Computed values

| formula | symmetry | functional | main component Vzz of the EFG tensor at Au [×10²¹ V/m²] | electric field gradient asymmetry η at the gold nucleus | Au quadrupolar coupling magnitude [MHz] | highest nuclear quadrupole resonance frequency of gold [MHz] |
|---|---|---|---|---|---|---|
| intermetallic AgAuZn₄ | C2/m, monoclinic | r²SCAN | 8.98 | 0.30 | 119 | 60.3 |